Calculated properties

Si0.25Ge0.75(001)-(2×1) with H background coverage around the reaction site, fully strained to Si (−3.0%), reaction Si2H6(g) → SiH3* + SiH3* (dissociative adsorption) at the two atoms of one dimer (bare Si and bare Si), 2.36 nm² cell
functional: transition-state theory on HSE06-D3(BJ)//r2SCAN+rVV10
remark: r2SCAN+rVV10 missed its lab check on barriers; one random arrangement of the alloy
log10 of the number of barrier crossings per second per free site from the gas at 1 Torr, 300 °C: 3.4
log10 of the number of barrier crossings per second per free site from the gas at 1 Torr, 400 °C: 3.2
log10 of the number of barrier crossings per second per free site from the gas at 1 Torr, 500 °C: 3.0
log10 of the surface reaction rate constant in s⁻¹, starting from the adsorbed state, at 300 °C: 8.6
log10 of the surface reaction rate constant in s⁻¹, starting from the adsorbed state, at 400 °C: 9.1
log10 of the surface reaction rate constant in s⁻¹, starting from the adsorbed state, at 500 °C: 9.5